Simulation summary

HSE gives the (001) face of Zn2Fe2OTe3 (space group P-4m2, No. 115) (terminated by half a plane of Te, with Fe, Te and Fe beneath, from the bulk band edges) an ionization potential of 6.34 eV.
HSE gives the (010) face of SrCaZnAsP (space group Cmc21, No. 36) (Sr-terminated, with As beneath, from the bulk band edges) an ionization potential of 3.06 eV.
r²SCAN gives the (001) face of Ca2V2O7 (space group C2/m, No. 12) (terminated by half a plane of Ca, with 2 O beneath, from the bulk band edges) an ionization potential of 7.94 eV.
r²SCAN gives the (010) face of Ru2SeS3 (space group P21, No. 4) (terminated by 2 S, with 2 Ru beneath, from the bulk band edges) an ionization potential of 5.39 eV.
HSE gives the (001) face of SrCaNi(PO4)2 (space group P-1, No. 2) (Ni-terminated, with O beneath, from the bulk band edges) an ionization potential of 6.77 eV.
HSE predicts that the (12-30) face of Gd3MnAlS7 (space group P63, No. 173) (terminated by 2 S, with S beneath, from the bulk band edges) has an ionization potential of 6.61 eV.
HSE predicts that the (10-12) face of ZnTe (space group P6422, No. 181) (ZnTe-terminated, with ZnTe and ZnTe beneath, from the bulk band edges) has an ionization potential of 5.54 eV. Experiment gives ZnTe (phase not stated) an ionisation energy of 5.76 eV (photothreshold).
r2SCAN+rVV10 gives the (010) face of C10H13O11Pr (space group P-1, No. 2) (terminated by 2 H (out of H3O), with HO (out of H3O) and CH3 beneath, from the bulk band edges) (remark: 4f levels left out) an ionization potential of 6.11 eV.